Compound, Case, Method, Remark, Result
H-covered Si(110), "reaction SnCl2(g) + H* → SnHCl2* (insertion in a surface bond) at a surface Si atom, 1.25 nm² cell", r2SCAN+rVV10, not checked against measurements, E_ads before reaction (negative = bound) -0.58 eV; reaction energy ΔE_r with respect to the isolated reactants -0.47 eV
Si0.5Ge0.5(100)(2×1) with one Cl per dimer atom, "etch step Cl2(g) → Cl (held as an anion, near the surface but with no covalent bond to it) + Cl (on the site's own Si and its neighbour Ge), with the surface's Si-Ge parted (the first reaction of Cl2 near the Si-Ge back bond of (*Ge)(*GeCl)(*Si)SiCl), A = 1.22 nm² per surface cell", HSE06-D3(BJ)//r2SCAN+rVV10, not checked against measurements; one random arrangement of the alloy, reactant adsorption energy before reaction (negative means binding) -0.21 eV; reaction energy referenced to the separated reactants -0.04 eV
hydroxylated α-cristobalite SiO2(101) surface with a single-silanol density of 4.9 OH/nm², "etch step (*O)2(*S)SiF + HF(g) → (*O)(*S)SiF2 + *OH (HF breaking the Si-O back bond; S in place of one of the site's O neighbours), A = 1.63 nm² per surface cell", rev-vdW-DF2//r2SCAN+rVV10, not checked against measurements, "reactant adsorption energy before reaction (negative means binding) -0.66 eV; reaction energy referenced to the separated reactants 0.14 eV; lowest reaction energy found among the sites, separated reactants to product -0.26 eV"
"Ru(0001)-(2×2)-O surface (0.25 ML, hcp sites)", "reaction Ru(dmbd)(CO)3 → Ru(dmbd)(CO)2* + CO* (dissociative adsorption; dmbd = 2,3-dimethylbutadiene), lateral cell area of 1.01 nm²", rev-vdW-DF2//r2SCAN+rVV10, not checked against measurements, "reactant adsorption energy (negative if bound) -3.09 eV; energy of reaction, from isolated reactants to product -3.04 eV; energy of the product at the best site found, relative to the separated reactants -3.42 eV"
hydroxylated α-Al2O3(0001) surface (15.3 bridging OH nm⁻²), "reaction O-H* + Zr(NMe2)4 → O-Zr(NMe2)3* + HNMe2 (first ligand exchange), lateral cell area of 1.37 nm²", HSE06-D3(BJ)//r2SCAN+rVV10, not checked against measurements, "reactant adsorption energy (negative if bound) -1.45 eV; reaction energy ΔE, separated reactants → separated products -2.30 eV; product-complex energy relative to the separated reactants (products adsorbed, not yet desorbed) -2.05 eV"
Ge(111):F, "reaction H2(g) + F* → H* + HF(g) (exchange with a surface group; the two bonds swap partners) at a surface Ge atom, lateral cell area of 1.25 nm²", HSE06-D3(BJ)//r2SCAN+rVV10 with a ωB97M-V cluster correction, not checked against measurements, "reactant adsorption energy (negative if bound) -0.05 eV; reaction energy ΔE, separated reactants → separated products 0.02 eV"
OH-terminated amorphous HfO2 (6.7 OH/nm²), "reaction O-H* + AlMe2(OiPr) → O-AlMe(OiPr)* + CH4 (first ligand exchange), lateral cell area of 1.19 nm²", rev-vdW-DF2//r2SCAN+rVV10, not checked against measurements; one patch of a glass that a learned potential made, "reactant adsorption energy (negative if bound) -2.18 eV; reaction energy ΔE, separated reactants → separated products -2.87 eV; reaction energy ΔE, separated reactants → separated products, at the most favorable site found -3.50 eV; product-complex energy relative to the separated reactants (products adsorbed, not yet desorbed) -3.10 eV; product desorption energy 0.22 eV"
(0001) surface of β-Si3N4 terminated by NH2 (6.0 nm⁻²) and NH (6.0 nm⁻²), "etch step (*N)2(*NH)SiBr + HF(g) → (*N)2(*NH)SiF + HBr(g) (HF replacing Br), 1.50 nm² slab model", HSE06-D3(BJ)//r2SCAN+rVV10 with a CCSD(T) cluster correction, not checked against measurements, E_ads of the reactant (negative if bound) -0.68 eV; overall reaction energy (isolated reactants to isolated products) -0.52 eV; adsorbed product complex energy with respect to the isolated reactants -0.89 eV; desorption energy of the gas-phase product 0.36 eV